DFT results

With r2SCAN+SOC, we obtain for Ca2BiF (001) (P21/c) (6.9 Å thick) (remark: doubtful: it includes the strain energy of another functional's geometry) a surface energy σ of 0.4 J m⁻².
With HSE06, we obtain for CoPt2Al4 (10-11) (R-3m) (10.7 Å thick) (remark: doubtful: it includes the strain energy of another functional's geometry) a surface energy σ of 2.0 J m⁻².